compound	symmetry	functional	remark	result
aluminum (111)/lithium fluoride (110) (rock salt type) stack	-	r2SCAN+rVV10	-	spacing 2.34 Å
film of cubic beryllium sulfide (110) on cubic barium stannate (110)	-	r2SCAN+rVV10 with HSE06 band edges	-	valence offset (film less substrate) 1.81 eV; conduction offset (film less substrate) 3.31 eV
film of tetragonal strontium disulfide (112) on cubic gallium arsenide (100)	-	r2SCAN+rVV10 with HSE06 band edges	-	valence offset (film less substrate) -0.788 eV; conduction offset (film less substrate) 0.282 eV
Ibam SiSe2(010) on Cmcm Sr3Sn2O7(100), fit 2	-	r2SCAN+rVV10 with HSE06 band edges	-	valence offset (film less substrate) -0.422 eV; conduction offset (film less substrate) -1.90 eV
hexagonal tantalum diboride (0001) deposited on palmierite-type Ba3P2O8 (0001)	-	r2SCAN+rVV10	this method failed a lab check: work of separation	work of separation 0.466 J/m²
interface of gallium nitride with InAlN (12.5% In) on GaN(0001)	-	HSE06 + SOC	this method failed a lab check: barrier for holes	hole barrier from the first layer into the second 0.464 eV
Pnna GeAsSe(001) on Ia-3 Tm2O3(110)	-	r2SCAN+rVV10 with HSE06 band edges	4f levels left out	valence offset (film less substrate) 0.379 eV; conduction offset (film less substrate) -2.99 eV
PtSSe/platinum disulfide van der Waals heterostructure	-	HSE06 with r2SCAN's spin-orbit shift	-	calculated lower sheet's gap 2.62 eV; calculated upper sheet's gap 2.11 eV
cubic HoTl (110) on pyrochlore lanthanum zirconate (110)	-	r2SCAN+rVV10 with HSE06 band edges	this method failed a lab check: a barrier's change between two metals on one substrate; 4f levels left out	electron barrier 1.08 eV; hole barrier 4.46 eV
I4/mmm Ba2SnO4(001) on Fm-3m SrSe(100)	-	r2SCAN+rVV10	-	work of separation 0.381 J/m²; shortest distance across 2.52 Å; interface dipole -1.09 eV
orthorhombic gold(III) oxide (010) deposited on layered lithium niobite (0001)	-	r2SCAN+rVV10	-	work of separation 2.05 J/m²; shortest distance across 1.80 Å; interface dipole 4.75 eV
tetragonal Hf3Si2 (100) deposited on trigonal BaMg2Bi2 (0001)	-	r2SCAN+rVV10	this method failed a lab check: work of separation	work of separation 1.80 J/m²
orthorhombic ruthenium diboride (100) deposited on hexagonal boron nitride (0001)	-	r2SCAN+rVV10	-	shortest distance across 3.20 Å; interface dipole 0.870 eV
interface of strontium stannate with Sr0.5Ca0.5Zr0.5Hf0.5O3 on SrSn0.75Ti0.25O3(001)	-	a dielectric-dependent hybrid + SOC	-	hole barrier from the first layer into the second -0.208 eV; calculated first layer's gap 4.44 eV; calculated second layer's gap 6.20 eV
amorphous Al0.7B0.3O0.6N0.6 on GaN	-	dielectric-dependent PBE0	a learned potential made the glass	calculated insulator gap 5.44 eV
P4/nmm SmSF(001) on I-42d CuGaSe2(110)	-	r2SCAN+rVV10	-	work of separation 0.579 J/m²; shortest distance across 2.28 Å; interface dipole -0.0985 eV
Fm-3m CaO(100) on P2/c ScTaO4(11-1)	-	r2SCAN+rVV10 with HSE06 band edges	-	valence offset (film less substrate) 0.856 eV; conduction offset (film less substrate) 0.375 eV
fcc gold (100) deposited on orthorhombic SrCaSi (001), lattice match 4	-	r2SCAN+rVV10	-	shortest distance across 2.43 Å; interface dipole 2.88 eV
film of α-Nd2S3 (101) on antifluorite potassium telluride (110)	-	r2SCAN+rVV10 with HSE06 band edges	4f levels left out	valence offset (film less substrate) -0.485 eV; conduction offset (film less substrate) -1.84 eV
Im-3m V(110) on F-43m InP(110)	-	r2SCAN+rVV10	-	shortest distance across 2.34 Å; interface dipole 0.706 eV
cubic lanthanum hexaboride (111) deposited on hexagonal magnesium (0001)	-	r2SCAN+rVV10	-	work of separation 1.29 J/m²; shortest distance across 2.37 Å; contact potential 0.195 eV
Sr2YNbO6	P21/c	an optimally tuned hybrid (PBE-based, with a spin-orbit correction)	-	calculated excess of the least direct gap over the band gap, by the optimally tuned hybrid 0.03 eV
tetragonal bismuth oxychloride (001) deposited on rhombohedral lanthanum aluminate (01-12)	-	r2SCAN+rVV10	-	shortest distance across 3.13 Å
cubic TiRu (111) deposited on monoclinic Ba2Bi2O5 (10-1)	-	r2SCAN+rVV10	-	shortest distance across 1.81 Å; interface dipole 1.75 eV